DFT results

hydroxylated α-cristobalite SiO2(101) surface with a single-silanol density of 4.9 OH/nm², etch step (*CH2)(*O)2SiF + HF(g) + H2O(g) → (*O)2SiF2 + *CH3 + H2O(g) (HF breaking the Si-C back bond, with H2O as the proton's relay; CH2 in place of one of the site's O neighbours), in-plane supercell area: 1.63 nm2; r2SCAN+rVV10 (remark: this method missed its lab check on barriers); barrier height measured from the adsorbed state: 2.12 eV; transition-state energy relative to the separated reactants: 0.81 eV; ETS − E_products(ads): 1.97 eV